First-principles data

Y2BiTe (R-3m), (11-20) surface, 8.7 Å film by DFT-HSE06 → work function 3.33 eV
Fe2ZnAl (P4/mmm), neutral Zn-on-Al antisite, 32-atom cell, from the pure elements by r2SCAN+rVV10 (remark: doubtful: it includes the strain energy of another functional's geometry) → formation energy 0.36 eV
K2P3 (Fddd, orthorhombic) by DFT-r2SCAN → lattice constant a 8.341 Å, lattice constant b 14.80 Å, lattice constant c 18.68 Å
CoPdNi3 (Cm, monoclinic), (010) face, 3.8 Å film by DFT-HSE06 (remark: doubtful: the cells may be in different spin or electronic states, so their differences needn't come from the stated change) → density of states within about 0.2 eV of the Fermi level 0.164 states/eV per atom, spin polarisation near the Fermi level 21.38 %, largest spin moment on one atom 2.383 μB
TaWMo2S8 (Pm, monoclinic), neutral antisite Mo on the S sublattice (site 5 of 8), 24-atom cell, from the pure elements by vdW-DF-cx (remark: doubtful: it includes the strain energy of another functional's geometry) → formation energy 4.78 eV
Sr3CoIrO6 (R-3c, rhombohedral), Rh-for-Ir substitution, 1 in 4 by DFT-PBEsol → density of states within about 0.4 eV of the Fermi level 0.476 states/eV per atom, spin polarisation near the Fermi level -52.02 %, net spin moment of the cell 15.89 μB, largest spin moment on one atom 2.658 μB
Y3Rh9Sn3Si2 (P-62m, hexagonal) by DFT-r2SCAN → lattice constant a 9.751 Å, lattice constant c 3.488 Å
Mg4PtSi2 (R-3m), (11-20) surface, 4.4 Å film by DFT-r2SCAN → work function 3.60 eV
Ru4FeAl5 (P4/mmm, tetragonal), neutral antisite Ru on the Al sublattice (site 1 of 3), 40-atom cell, from the pure elements by DFT-r2SCAN (remark: doubtful) → formation energy 1.88 eV
TiV2Se6 (C2/m, monoclinic), ultrathin sheet, 2 layers by rVV10 → work function 5.37 eV
CoAlSi (F-43m, cubic), Cu-for-Co substitution, 1 in 8 by HSE12 → density of states within about 0.4 eV of the Fermi level 0.406 states/eV per atom
MgY2Pd3Al4 (P-4m2, tetragonal), neutral antisite Y on the Mg sublattice, 40-atom cell, from the pure elements by DFT-r2SCAN → formation energy 0.25 eV
In2SnGeTe4 (P2/m), neutral Ge vacancy, 32-atom cell, from the pure elements by BLYP (remark: doubtful: it includes the strain energy of another functional's geometry) → formation energy -0.16 eV
CsKSiH6 (F-43m, cubic), neutral Cs monovacancy, 72-atom cell by MS1 (remark: doubtful) → net spin moment of the cell 0.242 μB, largest spin moment on one atom 0.005 μB
BaMg2AuZn (I4mm, tetragonal), (100) face, 4.5 Å film by optB88-vdW (remark: doubtful: it includes the strain energy of another functional's geometry) → surface energy 0.74 J/m2
rock-salt tin telluride, (11-20) face, 4.4 Å film by DFT-r2SCAN (remark: doubtful: it includes the strain energy of another functional's geometry) → surface energy 0.17 J/m2
Ca4Cu (Cc, monoclinic), Li-for-Cu substitution, 1 in 6 by DFT-PBEsol → density of states within about 0.4 eV of the Fermi level 0.985 states/eV per atom
Ba3SrCa2O6 (P-62m) by DFT-PBEsol → theoretical band gap 2.67 eV
LaIr2Al3 (Cmcm, orthorhombic), (110) face, 18.5 Å film by DFT-r2SCAN → density of states within about 0.2 eV of the Fermi level 0.476 states/eV per atom
GaAl5 (P-6m2) by DFT-PBEsol → formation energy 0.03 eV/atom
CsRbMn2Br6 (P-6m2, hexagonal) by DFT-HSE06 (remark: not the ground state) → largest spin moment on one atom 4.655 μB, energy of mixing from CsMnBr3 and RbMnBr3 in the P63/mmc structure 0.880 meV/atom
Mg4Pt5Al (P4/mmm, tetragonal), (110) face, 8.3 Å film by DFT-r2SCAN → surface energy 1.57 J/m2
SrNi2As2O8 (R-3), N substituting for O (4-fold site), 1 in 32 by DFT-r2SCAN → theoretical widest gap near the Fermi level 1.485 eV, theoretical gap between filled and empty levels 1.485 eV
Ta2W3 (R-3m, rhombohedral), (10-11) face, 15.0 Å film by SG4 → theoretical band gap 0.00 eV
In2Al3BAs6 (Cm), Ga substituting for In (site 2 of 2), 1 in 6 by HISS → theoretical widest gap near the Fermi level 1.443 eV, theoretical gap between filled and empty levels 1.443 eV
double perovskite MgLa2PtO6 by DFT-HSE06 → volume 12.4 Å³/atom
PtCuAl (P-3m1, trigonal), Pd-for-Pt substitution, 1 in 12 by DFT-HSE06 → density of states within about 0.4 eV of the Fermi level 0.280 states/eV per atom
CsK2OsO4 (I-4m2, tetragonal) by MACE-MPA-0 (machine-learned potential) → bulk modulus 31 GPa
TiPtCuAl (F-43m, cubic), (110) face, 4.3 Å film by DFT-r2SCAN → mean distance to the nearest neighbour 2.525 Å, distance between the film's outermost nuclei 2.237 Å, shortest distance between two atoms 2.516 Å
ZrTaIr2 (P4/mmm, tetragonal), (110) face, 4.2 Å film by HLE17 → work function 4.42 eV
Au4Cu4Sn (I4/m, tetragonal), (001) face, 6.5 Å film by vdW-DF2 (remark: doubtful: it includes the strain energy of another functional's geometry) → surface energy 0.41 J/m2
Fe2Ge (I4/mmm, tetragonal), (110) face, 10.8 Å film by DFT-PBEsol → density of states within about 0.2 eV of the Fermi level 0.732 states/eV per atom, spin polarisation near the Fermi level -33.33 %, largest spin moment on one atom 2.382 μB